Simulation summary

According to r2SCAN meta-GGA, cubic K$_2$LiAlH$_6$ (+0.8% biaxial strain in the (001) plane) has a static permittivity of 9.2.